Br5 In3 Sn1 (P21/m), (0 0 1) surface by r²SCAN+rVV10 -> surface formation energy 0.09 J/m^2
F6 I2 Na3 Ta1 (P-1), (0 0 1) surface by r²SCAN+rVV10 -> surface formation energy 0.22 J/m^2
Ba2 Rh11 Y4 (P-3m1), (0001) surface by PBE -> surface formation energy 0.13 J/m^2
La1 Pd1 (Pm-3m), (2 1 0) surface by PBE (remark: perhaps lowered by a distortion) -> surface formation energy 0.84 J/m^2
Ba5 H3 Pd2 (C2/m), (0 1 0) surface by r²SCAN -> surface formation energy 0.36 J/m^2
Ba(OH)2 (barium hydroxide) (Pnma), (2 0 1) surface by r²SCAN+rVV10 -> surface formation energy 0.39 J/m^2
Au2 Y1 (I4/mmm), (1 1 2) surface by r²SCAN+rVV10 -> surface formation energy 1.45 J/m^2
Cs1 Ir1 Sn1 (P4/nmm), (0 0 1) surface by PBE -> surface formation energy 0.02 J/m^2
CrTh2N3 (Immm), (110) surface by r²SCAN -> surface formation energy 1.59 J/m^2
Cs1 Cu3 O2 (P21/m), (0 0 1) surface by r²SCAN+rVV10 -> surface formation energy 0.18 J/m^2
Heusler Ni2TiGa (Fm-3m), (3 3 1) surface, no spin by r²SCAN -> surface formation energy 2.08 J/m^2
Cl3 Cu1 O2 Y2 (P3m1), (01-13) surface by r²SCAN+rVV10 (remark: perhaps lowered by a distortion) -> surface formation energy 0.47 J/m^2